Computed values

Formula	System	Theory	Remark	Ni 2p3/2 relative binding energy (substrate line set to zero) [eV]	Initial-state contribution to the Ni 2p3/2 core-level shift relative to the substrate peak [eV]	Ni 2p3/2 final-state shift vs. the substrate line [eV]
clean NiSi(010) (Pnma setting, b the shortest axis)	surface Ni atom (bonded to 4 Si, and to Ti of the adsorbate; 0.1 Å below the adsorbate-free surface's top heavy atom) beside intact adsorbed Ti(OMe)4, coverage 0.89 per nm²	r2SCAN ΔSCF on r2SCAN+rVV10 geometries	its lab check passed, but had no case like this; the thin slab distorts; the surface is metastable, as it has a lower form; partly dissociated, with a bond stretched by over 18%	-0.25	-0.28	0.03